| crystal | case | theory | remark | harmonic wavenumber [cm-1] |
|---|---|---|---|---|
| H-covered Si(001)-2×1 | band of the rock of SiH2 bonded to two Si (mixed with the rock of GeH2 bonded to two Si; one mode per cell) at the reacting site before the step H* + H* → H2(g) (with one atom from each of two neighbouring top atoms that aren't dimerised (SiH-H and GeH-H); each site atom also has an outer H), 2.4 nm² cell | rev-vdW-DF2 | less sure, as it couples to atoms that were held | 400 |